Calculated properties

| Formula | Symmetry | Functional | Remark | Effective mass of electrons [m_e] |
|---|---|---|---|---|
| LiSr<sub>2</sub>CuO<sub>4</sub> (lithium strontium copper oxide) | P4/mmm | GGA-PBEsol | doubtful: the gap is so narrow that the bands may be inverted | 1.26 |
| KLiZnO2 | P3m1 | GGA-PBEsol | - | 0.31 |
| HgZn2S3 | R3m | DFT-LDA | - | 0.11 |
| GaAl4Sb5 | I-4m2 | GGA-PBEsol | - | 0.12 |
| Ca2MgTeS2 | C2/c | HSE06 hybrid DFT | doubtful | 0.41 |
| As1 B1 N4 Si1 | R3 | TM | - | 0.65 |
| LiAuS | Cmcm | r2SCAN meta-GGA | doubtful: it relaxed to a cell whose proportions differ from the given one's by over 8% | 0.40 |
| N2 Si1 Zn1 | R3m | r²SCAN+D4 | - | 0.26 |
| Ge1 Pt2 Si1 Ti2 | P-4m2 | HSE06 hybrid DFT | doubtful | 0.60 |
| La<sub>2</sub>PbTiO<sub>6</sub> (lanthanum lead titanium oxide) | R-3 | r2SCAN meta-GGA | doubtful | 2.54 |
| ordered ZnSe<sub>0.25</sub>Te<sub>0.75</sub> | Amm2 | GGA-PBEsol | - | 0.09 |
| GaTaO<sub>4</sub> (gallium tantalum oxide) | C2/m | r²SCAN+rVV10 | doubtful | 1.49 |
| S6 Te2 Zr1 | C2/m | r²SCAN+D3(BJ) | doubtful | 0.45 |
| BaTa<sub>2</sub>Se<sub>6</sub> (barium tantalum selenide) | P-31m | HSE12s | - | 0.70 |
| CsAgBr2 | R-3m | TASK | - | 0.41 |
| Ba2Al2O5 | C2/m | AM05 | - | 0.78 |